{"compound": "Si on Al's site in a stack of amorphous Al2O3 between Mo(110) electrodes with 6.2 more O per nm²", "system": "2.9 Å from the electrode's outer plane at interface 1, at a site bonded to 5 O, 8.9×10¹³ per cm²", "method": "HSE06", "remark": "one site in one model; includes another atom's leaving its site; includes a wider rearrangement of the stack; only its sign was checked against measurements", "electron Schottky barrier shift (positive if the effective work function rises) [eV]": -0.29}
{"compound": "C replacing N in the TiN(001)/m-HfO2(010)/TiN(001) stack with 3.7 additional O per square nanometre", "system": "in the electrode's outer plane at interface 1, at a site bonded to 5 Ti, 9.4×10¹³ per cm²", "method": "PBEsol", "remark": "one site in one model; only its sign was checked against measurements", "electron Schottky barrier shift (positive if the effective work function rises) [eV]": 0.00}